Computed values

MgCd$_{3}$S$_{3}$Se [Pmmm], (100) in-plane biaxial strain of +1.5%, no out-of-plane cell relaxation by r²SCAN → strain energy per atom 4.500 meV atom⁻¹, avg. in-plane stress (+ = tension) 2.580 GPa
Pb2Se3 [R-3c], +1% biaxial strain in the (0001) plane by GFN1-xTB (tight binding) → strain energy per atom 1.378 meV atom⁻¹, avg. in-plane stress (+ = tension) 0.677 GPa
Pt$_{3}$AgCu$_{4}$ [Pmm2], -3% uniaxial strain parallel to [010] by EAM (force field) → strain energy per atom 2.115 meV atom⁻¹, σ$_{uniaxial}$ (tensile > 0) -1.548 GPa
Au2Co2TeO6 [C2/m], +4.5% biaxial strain in the (010) plane by r²SCAN (remark: doubtful) → strain energy per atom 35.73 meV atom⁻¹
Ti3Fe4Ga [P4/mmm], +1.5% biaxial strain in the (001) plane by GGA-PBEsol → strain energy per atom 6.750 meV atom⁻¹, avg. in-plane stress (+ = tension) 6.196 GPa
Co2WSi3 [P-4m2], +0.8% biaxial strain in the (001) plane by SOGGA → strain energy per atom 2.005 meV atom⁻¹, avg. in-plane stress (+ = tension) 3.086 GPa
magnesium aluminum oxide spinel [Fd-3m], -1% (110) biaxial strain by MACE-MPA-0 (machine-learned potential) → strain energy per atom 2.368 meV atom⁻¹, avg. in-plane stress (+ = tension) -3.942 GPa
Mg2Si [Fm-3m], +2.4% uniaxial strain along [111] by PET-MAD-S 1.6 (machine-learned potential) → strain energy per atom 4.162 meV atom⁻¹, σ$_{uniaxial}$ (tensile > 0) 2.541 GPa
tellurium (Te) [P3$_{1}$21], +1.8% [11-20]/[1-100] shear strain by MS-B86bl → strain energy per atom 0.418 meV atom⁻¹, σ$_{shear}$ 0.220 GPa
UFeS3 [Cmcm], +2.4% uniaxial strain along [001] by SevenNet-l3i5 (machine-learned potential) → strain energy per atom 3.079 meV atom⁻¹, σ$_{uniaxial}$ (tensile > 0) 2.400 GPa
tetragonal perovskite strontium hafnium oxide, -1.5% uniaxial strain parallel to [110] by SCAN+rVV10 → strain energy per atom 2.941 meV atom⁻¹, σ$_{uniaxial}$ (tensile > 0) -4.516 GPa
HfTiNi$_{2}$Si$_{2}$ [Amm2], +1.5% (001) biaxial strain by SevenNet-l3i5 (machine-learned potential) (remark: doubtful: it relaxed to a cell whose proportions differ from the given one's by over 8%) → strain energy per atom 3.575 meV atom⁻¹, avg. in-plane stress (+ = tension) 2.602 GPa